Calculated properties

harmonic transition-state theory on rev-vdW-DF2 gives Co(CH2CHCH2)(CO)3* → Co(CH2CHCH2)(CO)2* + CO* on Co(0001) (remark: this method missed its lab check on barriers; a ligand is bound by another atom than usual; it probably has a faster way to split; the saddle is mainly another motion than the bond's breaking) a log₁₀ of the forward rate constant kf (s⁻¹) at 200 °C of 10.9, a log₁₀ of the forward rate constant kf (s⁻¹) at 300 °C of 11.2 and a log₁₀ of the forward rate constant kf (s⁻¹) at 400 °C of 11.4. optB88-vdW//rev-vdW-DF2 predicts that the reaction SiHCl3* → SiHCl2* + Cl* on Si-terminated NbSi2(10-12) precovered with 13.7 Si per nm² (1.53 nm² cell) (remark: the same calculation in rev-vdW-DF2 missed its lab check on clean surfaces' barriers; the surface itself rearranges; the layer has a lower arrangement that the search missed) has a transition-state energy relative to the separately adsorbed products of 1.99 eV. r²SCAN on r²SCAN+rVV10 geometries gives a surface Rh atom (bonded to 9 Rh, and to O of the adsorbate; 0.1 Å above the adsorbate-free surface's top heavy atom; one of 2 alike) beside reacted Cr(CO)6 (split into C4CrO4 (on Rh) and 2 × CO (on Rh)) on clean (111) surface of rhodium (coverage 1.01 per nm²) (remark: other products may be lower) a Rh Bader charge (ground state) of 0.14 e and a Bader atomic charge q(Rh) in the core-hole final state, hole charge counted of 0.00 e. PBEsol ΔSCF on r²SCAN geometries predicts that Ba on Hf's site next to N on O's site in monoclinic HfO2 (P21/c) (charge +3, on the O site with 3 Hf at 2.04 to 2.14 Å, atom: O with 1 N at 1.26 Å, 2 Hf at 2.21 to 2.66 Å and 1 Ba at 2.50 Å, 1.3 Å from the defect) (remark: such values missed their lab check; less sure, as charge may have moved towards the hole) has an O 1s core-level shift relative to the same site in the perfect crystal of 4.27 eV and an O 1s core-level binding energy shift relative to the average over O sites in the perfect crystal of 4.03 eV. r2SCAN meta-GGA gives a Zn atom (neighbours O at 1.94, 1.98, 2.05, 2.22 and 2.27 Å; nearest metal Ga at 3.12 Å; 3.34 Å from the defect) at an O vacancy with one H 3.6 Å away (charge 0; as H on metal; the missing O was bonded to 2 Ga and 1 Zn; the metals nearest to the vacant site are Ga at 1.6 Å, Ga at 1.8 Å, Zn at 2.1 Å, Ga at 3.2 Å and Ga at 3.3 Å) in amorphous Ga-Zn oxide (Ga:Zn = 2:1) (remark: a learned potential made the glass; this form is never the stable one in HSE06) a s-channel spin population in the atom's projector augmented-wave sphere of 0.003 electrons, a p contribution to the atom's net spin in its projector augmented-wave (PAW) sphere of 0.003 electrons and a local d spin magnetization in the PAW sphere of 0.005 electrons. PBEsol on HSE06 geometries gives the complex formed by the Cr interstitial and a substitutional In impurity in diamond cubic Si (charge 0, spin 5/2, about C3v symmetry, nucleus: Si with 4 Si at 2.32 to 2.42 Å and 1 Cr at 2.50 Å, 2.5 Å from the atom with the most spin, mean of 3 alike) a Voronoi spin population of the atom of 0.124 electrons. RPBE ΔSCF on r²SCAN+rVV10 geometries predicts that an N atom (bonded to C and W, and to Ti of the surface) of intact adsorbed W(NtBu)2(NMe2)2 on bare C54-TiSi2(001) (coverage 0.64 per nm²) (remark: not checked against measurements; the thin slab distorts; the surface is metastable, as it has a lower form; partly dissociated, with a bond stretched by over 18%; a bond of the surface opens) has a core-level N 1s binding-energy shift (relative to N bonded to C and W in gaseous W(NtBu)2(NMe2)2, after adding the adsorbate-free surface's work function) of -1.88 eV. RPBE at r²SCAN's lattice gives the complex formed by a native N interstitial and Sn incorporated on the Ga sublattice in α-GaN (charge 0, C1 but nearly Cs symmetry) a d(N–N) at the defect of 1.577 Å. HSE06 hybrid DFT predicts that the complex formed by the S vacancy and C incorporated on the S sublattice in tungstenite (WS2) (P63/mmc) (2H polytype, at the measured lattice, charge 0, C3v symmetry, local vibrational mode: the 2nd highest of 2) has a harm. freq. of 562 1/cm. HSE06 hybrid DFT gives an In vacancy near the interface of Al2O3 on In-terminated InP(001) (1.2 Å into the InP from interface 1, the upper cation-terminated (001) face of InP against Al2O3, at a site bonded to 2 O + 2 P) (remark: one site in one model) a net spin magnetic moment in charge state +1 of 0.00 μ_B and a shortest interatomic distance across the vacant site, O-P, for charge state q = +1 of 1.59 Å. DD-RSH-CAM gives N on S's site in Zn4SeS3 (P-43m) (an ordered alloy) (remark: a charge may not be stable; this method missed its lab check) a (2+/3+) defect level above the top of the valence band of 0.08 eV, a (2+/3+) defect level below the bottom of the conduction band of 3.62 eV, a (+/2+) defect level above the top of the valence band of 0.25 eV and a (+/2+) defect level below the bottom of the conduction band of 3.45 eV. PBEsol ΔSCF on HSE06 geometries predicts that an added Cl atom (bonded to 1 Zr at 2.40 Å and 2 Hf at 2.52 to 2.83 Å; 0.6 Å into the orthorhombic Hf0.5Zr0.5O2 from the interface) at an O vacancy with added Cl (charge +1; 0.6 Å into the orthorhombic Hf0.5Zr0.5O2 from the interface) in a stack of orthorhombic-phase (100) Hf0.5Zr0.5O2 on top of a-SiO2 (remark: atoms' shifts narrowly missed their lab check; one small model of the interface; the alloy is an ordered stand-in) has a core-level Cl 2p3/2 binding energy (from the valence band maximum of orthorhombic Hf0.5Zr0.5O2, calibrated to one measured line) of 197.59 eV. RPBE at r²SCAN's lattice predicts that O on P's site next to interstitial H in zinc-blende GaP (F-43m) (charge +2, Cs symmetry) has a d(O–H) at the defect (64-atom host supercell, 1 k-point) of 0.980 Å. HSE06 on r²SCAN geometries predicts that an O atom (bonded to 1 In and 3 Ga at 1.87 to 2.19 Å) in amorphous InGaO_x (In/Ga = 1/5) (defect-free, quenched sample 8) (remark: such values missed their lab check; a learned potential made the glass) has a C_Q(¹⁷O) of -1.53 MHz. LAK on r²SCAN geometries gives an O atom (bonded to 3 In and 1 Ga; 2.33 Å from the defect) at an O vacancy (charge +2; the missing O was bonded to 4 In; nearest metals In at 2.2 Å, In at 2.4 Å, In at 2.6 Å, Ga at 2.7 Å and In at 2.8 Å) in non-crystalline In–Ga–Zn oxide with [In]:[Ga]:[Zn] = 2:3:1 (remark: such values missed their lab check; a learned potential made the glass) a C_Q(¹⁷O) of 4.29 MHz. r²SCAN+rVV10 gives a gain peak (mostly the C-C stretch of CH bonded to two C and Hf) in the infrared difference spectrum (after less before, reacting groups only, field normal to the surface, 20 cm-1 line width) of the step O-Hf(C5H5)2Cl* + H2O → O-Hf(C5H5)2(OH)* + HCl (earlier: HfCp2Cl2 binds at O-H and loses Cl as HCl) on α-cristobalite SiO2(101) with 4.9 single silanols per nm² (1.6 nm² cell) (remark: not checked against measurements; the product may have lower forms) an IR intensity increase ΔI per cell, as one line of the same peak height of 2.1 km/mol. HSE06 on r²SCAN geometries gives an O atom (bonded to 2 In and 1 Zn; 3.56 Å from the defect) at interstitial H (charge +1; as a hydroxyl; nearest metals In at 2.6 Å, In at 2.7 Å, In at 2.7 Å, Zn at 2.8 Å and In at 2.9 Å) in amorphous InZnO_x (In/Zn = 2/1) (remark: such values missed their lab check; a learned potential made the glass; includes a lasting rearrangement of the glass) a C_Q(¹⁷O) of 4.42 MHz. HSE06 on r²SCAN geometries predicts that BAs (space group F-43m) doped with Zn to 2.3×10²¹ cm⁻³ (6.25% substitution of B) (periodic array of neutral dopants, at the undoped r2SCAN lattice, no spin-orbit coupling) (remark: not checked against measurements; the Fermi level is uncertain) has a height of the valence-band maximum (VBM) above the Fermi energy of 0.533 eV and a depth of the Fermi level below the CBM of 2.039 eV. DD-PBE0 on HSE06 geometries predicts that the complex formed by a native O interstitial and Hf incorporated on the Al sublattice in alpha-Al2O3 (charge +2, spin 1/2, about C1 symmetry, nucleus: Al with 6 O at 1.75 to 1.93 Å, 1.78 Å from the atom with the most spin) (remark: the isotropic part lacks core polarization) has an isotropic component of the aluminum-27 hyperfine interaction of -26.4 MHz and a ²⁷Al dipolar hyperfine coupling b (A∥ = a_iso + 2b) of 1.03 MHz. ωB97M-V//ωB97X-D3(BJ) predicts that the gas-phase dissociative ionization e⁻ + Cr(CO)5(PF3) → Cr(CO)5 + PF3⁺ + 2 e⁻ (remark: not checked against measurements) has a thermochemical threshold at 0 K of 13.05 eV. HSE06 hybrid DFT gives H interstitial in amorphous In-Sn-O (In:Sn = 9:1) (mean over samples) (remark: a learned potential made the glass; the activation energy is too high, to judge by measurements on In-Ga-Zn oxides) a percolation threshold energy for long-range hopping above the most stable site, charge state +1 of 1.24 eV. LAK on r²SCAN geometries predicts that an O atom (bonded to 1 In and 3 Zn; 2.59 Å from the defect) at an O vacancy with one H 3.4 Å away (charge -1; as H on metal; the missing O was bonded to 3 In and 1 Zn; the metals nearest to the vacant site are In at 1.7 Å, Zn at 2.0 Å, Zn at 2.2 Å, Zn at 2.7 Å and Zn at 3.0 Å) in amorphous In-Zn oxide (In:Zn = 1:3) (remark: such values missed their lab check; a learned potential made the glass; it may ionize in a larger cell; metals trap two of the electrons, and in HSE06 such forms are almost never as stable as charge +1) has a C_Q(¹⁷O) of 3.33 MHz. optB88-vdW//rev-vdW-DF2 gives the decomposition of chemisorbed or physisorbed RuCl2(CO)2 to surface-bound RuCl(CO)2 and Cl on Al/Ru-terminated RuAl(110) (remark: the same calculation in rev-vdW-DF2 missed its lab check) an activation barrier relative to the adsorbed reactant of 0.22 eV. r²SCAN+rVV10 on rev-vdW-DF2 geometries predicts that an ordered monolayer of the phosphonic acid C11H25O4P (R-PO(OH)2 → RPO3H* + H*, R = 11-hydroxyundecyl, H* on a surface anion) on unmodified AlN (10-10) surface (remark: not checked against measurements; a small difference, which magnifies errors; at one density or more, protons moved, so the layer isn't quite the equation's product) has a reaction energy per additional molecule as coverage goes from 2.59 to 3.24 nm⁻² (negative if favourable) of -7.5 eV. RPBE ΔSCF on r²SCAN+rVV10 geometries predicts that a Hf atom (bonded to O and 7 C, and to 3 Ru of the surface) of intact adsorbed Hf(MeCp)2Me(OMe) on clean (0001) surface of ruthenium (coverage 0.63 per nm²) (remark: its lab check passed, but had no case like this; partly dissociated, with a bond stretched by over 18%; its calibration, in a metal, may not carry over; at best metastable, as a reacted form is lower; less sure for a transition metal in a compound) has a Hf 4f7/2 binding energy (referenced to the Fermi level, calibrated to one measured line) of 15.39 eV. rev-vdW-DF2 with HSE06 band edges gives the Pt interstitial in luzonite Ga0.75Al0.25As (an ordered alloy, with the pure elements as reservoirs) (remark: a lower state may be missing; not checked against measurements) a formation energy for EF in the middle of the band gap of 1.80 eV and a most stable charge state with the Fermi level at midgap of 0.00 e. PBEsol on r²SCAN+rVV10 geometries gives a Pca2_1 Hf0.5Zr0.5O2 (111) slab in vacuum (6 cation layers) (polar axis c, Hf and Zr in alternate planes, with 1 × (OH⁻ added on the positive face and H⁺ added on the negative face), doped with 1 Ge for Hf per 45 Å² cell, dopants in the outermost cation layer at the polarization's positive face) (remark: not checked against measurements) a Ge solution energy with rutile GeO2 as reactant and monoclinic HfO2 as product of 0.276 eV per Ge. HSE06 on r²SCAN geometries gives Fe on Si's site at the C core of the basal 30° Shockley partial in SiC (P63mc) (4H polytype, Burgers vector 1/3⟨1-100⟩, line along ⟨11-20⟩, glide plane (0001), core structure: glide set, with its core atoms paired along the line, one defect per 12.3 Å of line) (remark: not checked against measurements) a Fermi level above the bulk VBM at which the defect in the bulk changes between charge states -1 and -2 of 2.86 eV. ωB97M-V/C-PCM//B3LYP-D4 predicts that the aqueous hydrolysis by water of the Sn-O bond in the tin silicate cluster model SnF3-OSi(OH)3 (3 further explicit waters, in pure water, hydrolysis) (remark: this method missed its lab check; the change with temperature is unreliable; the metal has fewer neighbors than in many solids, so may react far more easily than its film; the metal may hold too few waters; ωB97M-V's barriers on metals are below measured ones; forms with a further bridge, which can be much lower, were left out) has a decadic logarithm of the Eyring–Polanyi rate per bond in s⁻¹ at 80 °C in neat water of 3.7 and a decadic logarithm of the Eyring–Polanyi rate per bond in s⁻¹ at 160 °C in neat water of 5.5. HSE06 (relaxed in HSE06) predicts that H interstitial in amorphous In-Si-O (In:Si = 14:1) (remark: a learned potential made the glass; not checked against measurements; in r2SCAN it would probably ionise first at some sites) has a SD over sites of the lowest one-hop barrier, H moving among the metal atoms, q = -1 of 0.30 eV. DD-PBE0 on HSE06 geometries predicts that Se incorporated on the N sublattice in β-Si3N4 (charge +2, spin 1/2, on the N site with 3 Si at a mean 1.73 Å, about C3h symmetry, nucleus: N with 3 Si at 1.78 Å, 2.75 Å from the atom with the most spin, mean of 2 alike) has an isotropic part of the nitrogen-14 hyperfine tensor of 19.9 MHz, a nitrogen-14 anisotropic hyperfine parameter (A∥ − a)/2 of 10.0 MHz, a ¹⁴N nuclear quadrupole coupling constant of -1.00 MHz and a Voronoi spin population of the atom of 0.184 electrons. LAK on r²SCAN geometries predicts that an O atom (neighbours Ga at 1.89 Å (which has 4 O), Zn at 1.97 Å (3 O), Zn at 2.06 Å (4 O), Zn at 2.28 Å (5 O); 2.22 Å from the defect) at an O vacancy (charge +2; the missing O was bonded to 4 Zn; nearest metals Zn at 2.1 Å, Zn at 2.4 Å, Zn at 2.6 Å, Zn at 3.0 Å and Ga at 3.2 Å) in amorphous Ga-Zn oxide (Ga:Zn = 1:5) (remark: such values missed their lab check; a learned potential made the glass; includes a lasting rearrangement of the glass) has a C_Q(¹⁷O) of 2.59 MHz and an asymmetry parameter η of the electric field gradient tensor of 0.35.